Computed values

At the HSE06 level, N on O's site next to N on O's site in rutile SnO2 (P42/mnm) (in its lowest form at each charge) (remark: the supercell may bias an open shell's anisotropy; not checked against measurements) shows a lowest principal value of the elastic dipole (positive if it expands the crystal) (charge 0) of 4.8 eV, a middle principal value of the elastic dipole (positive if it expands the crystal) (charge 0) of 8.2 eV and a highest principal value of the elastic dipole (positive if it expands the crystal) (charge 0) of 10.3 eV.
According to r²SCAN, an unsupported (100) film with a thickness of 3 nm, made of Ni-Al compound NiAl (Pm3̄m, no. 221) (21 atomic layers, both faces Al-terminated, 300 K, current along [010]) (remark: not checked against measurements) has a ballistic conductance per width (Fermi level shifted by -0.2 eV) of 38.7 G₀/nm, a ballistic conductance per width (Fermi level shifted by -0.1 eV) of 38.4 G₀/nm, a ballistic conductance per width (Fermi level shifted by +0.1 eV) of 38.3 G₀/nm and a ballistic conductance per width (Fermi level shifted by +0.2 eV) of 37.9 G₀/nm.
According to HSE06 on r2SCAN geometries, an H atom (neighbours Zn at 1.86 Å (which has 3 O), In at 2.09 Å (5 O); nearest O at 2.67 and 2.71 Å; H at 0.930 Å) at an O vacancy holding two H (charge +1; as H2; the missing O was bonded to 2 In, 1 Ga and 1 Zn; nearest metals Zn at 2.3 Å, In at 2.3 Å, In at 2.5 Å, Ga at 2.5 Å and In at 3.3 Å) in amorphous In-Ga-Zn oxide (In:Ga:Zn = 1:2:1) (remark: not checked against measurements; a learned potential made the glass; this form is never the stable one in HSE06) has an isotropic ¹H hyperfine coupling of 223 MHz, a principal ¹H hyperfine value (smallest in size) of 210 MHz, a principal ¹H hyperfine value (middle in size) of 216 MHz and a principal ¹H hyperfine value (largest in size) of 243 MHz.
According to PBEsol ΔSCF on r2SCAN geometries, C on N's site in β-Si3N4 (P63/m) (charge -1, on the N site with 3 Si at 1.73 to 1.74 Å, atom: N with 3 Si at 1.71 to 1.75 Å, 2.8 Å from the defect) (remark: such values missed their lab check) has a core-level N 1s binding-energy shift (relative to the same site in the perfect crystal) of -0.75 eV and a core-level N 1s binding-energy shift (relative to the mean over N's sites in the perfect crystal) of -1.04 eV.
According to LDA, 2D SnSe (monolayer, SnS prototype) (at +4% strain along the armchair axis with the other axis held, relaxed from a polar start) (remark: not checked against measurements) has a 2D stress along the armchair axis (positive if tensile) of 1.21 N/m and a 2D stress along the zigzag axis (positive if tensile) of 0.93 N/m.
At the transition-state theory on RPBE//r2SCAN+rVV10 level, the reaction Ga(CH3)3(g) + H* → Ga(CH3)2* + CH4(g) (exchange with a surface group; the molecule's C atom bonds to the surface group's H atom, and the rest of the molecule stays on the surface) at a surface N atom on H-terminated GaN(0001̄) (H on three top atoms in four, 1.05 nm² cell) (remark: not checked against measurements) shows a log10 of the rate of crossing the barrier in s⁻¹ (from the gas at 1 Torr, per free site, 700 °C) of -4.8, a log10 of the rate of crossing the barrier in s⁻¹ (from the gas at 1 Torr, per free site, 900 °C) of -3.9, a log10 of the rate of crossing the barrier in s⁻¹ (from the gas at 1 Torr, per free site, 1100 °C) of -3.3, a log10 of the rate constant of crossing the barrier in s⁻¹ (from the adsorbed state, 700 °C) of 7.5 and a log10 of the rate constant of crossing the barrier in s⁻¹ (from the adsorbed state, 900 °C) of 8.6.
At the DD-PBE0 level, a molecule of N₂ occupying an interstice in an amorphous oxide of In and Ga in the atomic ratio 1:2 (at a site beside a void where it rests at charge 0 as an N2 molecule, with N bonded to no metal, and N bonded to no metal, Fermi level at the conduction band minimum, against N2 gas) (remark: a learned potential made the glass; not checked against measurements; without dispersion; one site in one model) shows a formation energy (charge 0) of 1.49 eV.
At the HSE06+D3(BJ)//r2SCAN+rVV10 level, Ir2 cluster adsorbed on monolayer WS₂ (lowest form found, unreacted with the surface) (remark: the same calculation in r2SCAN+rVV10 missed its lab check; rests on an intact structure that is metastable against reacting with the surface; the flat form isn't level) shows a binding energy per atom against isolated adatoms (positive if bound) of 0.37 eV, an energy to detach one atom as an isolated adatom of 0.73 eV and a binding energy per atom against free atoms (positive if bound) of 3.11 eV.